ZrTaSTe3 (space group P3m1, trigonal), +1.5% biaxial strain in the (0001) plane / HSE06+D3(BJ) / theoretical band gap 0.00 eV
SiZr3SnO10 (space group R3m, rhombohedral) / DFT (r2SCAN) / formation energy -2.89 eV per atom
ordered Hf2.5Zr1.5PtCu (space group Cm, monoclinic) / SG4 / density of states within about 0.4 eV of the Fermi level 0.687 states/eV per atom
CoNiSi4 (space group Pmmn, orthorhombic), +3% biaxial strain in the (100) plane, other dimensions held / DFT (r2SCAN) / density of states within about 0.4 eV of the Fermi level 0.202 states/eV per atom / energy relative to the unstrained cell 28.10 meV/atom / mean in-plane stress, positive in tension 11.25 GPa
O (space group R-3m), at 1.5 GPa / HSE06+D3(BJ) / onset of strong absorption (10 per μm) 8.580 eV / reflectance at 589 nm 2.813 % / refractive index at 589 nm 1.403 / extinction coefficient at 589 nm 0.000 / refractive index at 193 nm 1.533 / extinction coefficient at 193 nm 0.000; vs experimental value: O2 (solid) at ambient pressure: refractive index = 1.25 (4 K)
ordered Cd0.2Zn0.8Se0.8Te0.2 (space group R3m, rhombohedral), +1% biaxial strain in the (0001) plane / hybrid DFT (HSE06) / theoretical smallest direct gap 0.750 eV / energy relative to the unstrained cell 1.445 meV/atom / mean in-plane stress, positive in tension 1.049 GPa
BaZnGa2Ge (space group C2, monoclinic) / optB88-vdW / density of states within about 0.4 eV of the Fermi level 0.309 states/eV per atom
Y2MnS4 (space group Fd-3m, cubic), +2% uniaxial strain along [001] / hybrid DFT (HSE06) / magnetic moment 0.71 μB per atom
Ni5CuAl4 (space group P4/mmm) / DFT-PBEsol / formation energy -0.55 eV per atom
NaIn3P2Te2 (space group P-4m2, tetragonal), on the lattice of AgIn3P2Te2 / DFT (r2SCAN) / theoretical smallest direct gap 1.140 eV
SmAg2Zn (space group C2/c, monoclinic) / DFT-PBEsol / formation energy -0.23 eV per atom
Mn5In (space group Cmmm, orthorhombic) / DFT-PBEsol (remark: without LO-TO splitting) / highest zone-center phonon 315 cm⁻¹